Calculated properties

We ran DFT-r2SCAN on Ho2SiO4S [Pbcm] and found that its average on-site IFC (Ho) is 198 N/m, its average on-site IFC (Si) is 750 N/m, its average on-site IFC (O) is 290 N/m and its average on-site IFC (S) is 115 N/m. We ran r2SCAN with spin–orbit coupling on holes in monoclinic BiS₃Sc [P2₁/m] (remark: The undoped crystal's own electrons and holes change the coefficient by 10 μV/K or more up to 10¹⁸ per cm³ at 900 K, and the second set's often at heavier doping and lower temperature too. Those values hang on the gap, and on giving electrons and holes the same relaxation time. r2SCAN usually makes a gap too narrow. HSE06 gives these bands a gap of 1.39 eV) and found that its Seebeck coefficient (1e+18 cm⁻³ doping, 300 K) is 516 μV/K, its Seebeck coefficient (1e+19 cm⁻³ doping, 300 K) is 320 μV/K, its Seebeck coefficient (1e+20 cm⁻³ doping, 300 K) is 143 μV/K and its Seebeck coefficient (1e+21 cm⁻³ doping, 300 K) is 23 μV/K. We ran r2SCAN+rVV10 and r2SCAN on tetragonal ordered Cd₀.₇₅Zn₀.₂₅Te [I-42m] (remark: signs depend on the cell's orientation) and found that its piezoelectric constant d14 is -3.2 pC/N and its piezoelectric constant d36 is -2.8 pC/N. We ran r2SCAN+rVV10 on orthorhombic arsenic dioxide [Pnma] and found that its As rms displacement from equilibrium along a, ⟨u_a²⟩^(1/2), at 298 K is 0.096 angstrom, its RMS atomic displacement (As, b axis, 298 K) is 0.090 angstrom, its r.m.s. amplitude of thermal vibration of As along the c-axis at T = 298 K is 0.097 angstrom, its O rms displacement from equilibrium along a, ⟨u_a²⟩^(1/2), at 298 K is 0.117 angstrom, its RMS atomic displacement (O, b axis, 298 K) is 0.116 angstrom and its r.m.s. amplitude of thermal vibration of O along the c-axis at T = 298 K is 0.115 angstrom. When AgAlSeS [Cc] (at 300 K) is calculated with DFT-r2SCAN, the 3rd-order/2nd-order force ratio in percent for thermal displacements with classical statistics is 20, the percent 4-phonon contribution to τ⁻¹ of heat-carrying phonons is 27 and the coherence contribution to lattice thermal conductivity in percent is 15. When trigonal indium(I) sulfide [P31m] is calculated with r2SCAN+rVV10, the average on-site IFC (In) is 43 N/m and the average on-site IFC (S) is 50 N/m. When cubic ceria is calculated with DFT-r2SCAN, the Raman shift Δν̃ of the most intense peak is 435 cm⁻¹, the percentage of the total Raman spectral area in the strongest line is 100, the Raman efficiency dS/dΩ of the most intense line is 4400 ×10⁻⁹ per cm per sr, the spectrally integrated Raman efficiency (all bands) is 4400 ×10⁻⁹ per cm per sr and the isotropic average of the electronic dielectric tensor is 6.93. Experimentally, it has an electronic permittivity of 5.31 (fluorite). We ran HSE06 with spin–orbit coupling on electrons in enargite-type Cu₃S₄Sb and found that its Seebeck coefficient (1e+18 cm⁻³ doping, 900 K) is -201 μV/K, its Seebeck coefficient (1e+19 cm⁻³ doping, 900 K) is -282 μV/K, its Seebeck coefficient (1e+20 cm⁻³ doping, 900 K) is -188 μV/K and its Seebeck coefficient (1e+21 cm⁻³ doping, 900 K) is -106 μV/K. When holes in Ba4SnF10 [I4/m] is calculated with r2SCAN with spin–orbit coupling (remark: The holes are so heavy that they may hop rather than move in bands, which the calculation assumes), the Seebeck coefficient (1e+18 cm⁻³ doping, 900 K) is 771 μV/K, the Seebeck coefficient (1e+19 cm⁻³ doping, 900 K) is 572 μV/K, the Seebeck coefficient (1e+20 cm⁻³ doping, 900 K) is 373 μV/K and the Seebeck coefficient (1e+21 cm⁻³ doping, 900 K) is 164 μV/K. We ran r2SCAN and HSE06 on monoclinic AgCaGe₂O₆ [C2/c] and found that its clamped-ion dielectric permittivity ε(∞) is 3.83, its index of refraction (n) is 1.96, its double refraction is 0.280, its sub-bandgap reflectance is 0.105, its electronic part of the polarisability (αel) is 15.9 Å³ per formula unit and its highest polar LO phonon frequency is 875 cm⁻¹. We ran r2SCAN with spin–orbit coupling on electrons in triclinic ordered Ba₂SiTe₂.₅Se₁.₅ [P1] and found that its Seebeck coefficient (1e+18 cm⁻³ doping, 600 K) is -618 μV/K, its Seebeck coefficient (1e+19 cm⁻³ doping, 600 K) is -420 μV/K, its Seebeck coefficient (1e+20 cm⁻³ doping, 600 K) is -227 μV/K and its Seebeck coefficient (1e+21 cm⁻³ doping, 600 K) is -65 μV/K. We ran DFT-r2SCAN on orthorhombic O₂₀Sn₇Ti₃ [Cmmm] and found that its vibrational Helmholtz free energy at 50 K is 71 meV/atom, its vibrational Helmholtz free energy at 100 K is 70 meV/atom, its vibrational Helmholtz free energy at 200 K is 63 meV/atom, its vibrational Helmholtz free energy at 298 K is 49 meV/atom, its vibrational Helmholtz free energy at 600 K is -30 meV/atom and its vibrational Helmholtz free energy at 1000 K is -189 meV/atom. We ran DFT-r2SCAN on Li2O2 [P-62m] (at 300 K) and found that its wavenumber below which vibrational modes carry 50% of the heat current is 149 cm⁻¹ and its wavenumber below which vibrational modes carry 90% of the heat current is 284 cm⁻¹. We ran DFT-r2SCAN on LaGaOS2 [Pca21] and found that its largest linear electro-optic coefficient is 1.18 pm/V, its maximum electro-optic figure of merit n³r is 14.9 pm/V and its largest n³r divided by the dielectric constant along the field is 1.12 pm/V. When cubic Ba₂MnO₆Zr [Fm-3m] is calculated with r2SCAN+U (remark: without LO-TO splitting), the highest optical phonon frequency at Γ is 742 cm⁻¹. We ran r2SCAN+rVV10 on rhombohedral ordered Sr₀.₃₇₅Ca₀.₆₂₅Te [R-3m] (at 300 K) and found that its 3rd-order/2nd-order force ratio in percent for thermal displacements with classical statistics is 20 and its percent 4-phonon contribution to τ⁻¹ of heat-carrying phonons is 9. When monoclinic LiO₂Y is calculated with DFT-r2SCAN, the wavenumber of the most intense infrared band is 294 cm⁻¹, the highest infrared intensity among the vibrational modes is 715 km/mol, the total IR intensity is 2938 km/mol and the highest polar LO phonon frequency is 713 cm⁻¹. When triclinic ordered CuGa₀.₇₅Al₀.₂₅Se₂ [P1] is calculated with DFT-r2SCAN (remark: signs depend on the cell's orientation), the piezoelectric matrix element e31 (stress-charge form) is 0.00 C m⁻², the piezoelectric matrix element e32 (stress-charge form) is 0.01 C m⁻², the piezoelectric matrix element e33 (stress-charge form) is -0.01 C m⁻², the piezoelectric matrix element e34 (stress-charge form) is 0.01 C m⁻², the piezoelectric matrix element e35 (stress-charge form) is -0.01 C m⁻² and the piezoelectric matrix element e36 (stress-charge form) is 0.00 C m⁻². We ran r2SCAN+U on monoclinic cerium niobate [C2/c] and found that its one-dimensional rms displacement of Ce atoms at 298 K is 0.076 angstrom, its one-dimensional rms displacement of Nb atoms at 298 K is 0.073 angstrom and its one-dimensional rms displacement of O atoms at 298 K is 0.095 angstrom. When Sc5GeTe4 [I4/m] is calculated with DFT-r2SCAN, the formation energy is -1.27 eV atom⁻¹. When hexagonal RuSb₂Zr₆ [P-62m] is calculated with DFT-r2SCAN, the maximum phonon energy is 28 meV. When BaLa2Sc2O7 [P42/mnm] (at 600 K) is calculated with DFT-r2SCAN, the wavenumber below which vibrational modes carry 50% of the heat current is 47 cm⁻¹ and the wavenumber below which vibrational modes carry 90% of the heat current is 297 cm⁻¹. When monoclinic CuO₃Ta [C2/m] is calculated with DFT-r2SCAN, the static dielectric constant is 12.8. We ran DFT-r2SCAN on cristobalite silica [P4₁2₁2] and found that its pressure shift rate of the highest-frequency vibrational mode is -15.4 cm-1/GPa, its γi of the highest-frequency mode is -0.19, its min. Grüneisen γ (modes ≥ 50 cm-1) is -0.24 and its K is 15 GPa. In experiments on it, the bulk modulus is 16.4 GPa (α-cristobalite, 298 K, adiabatic).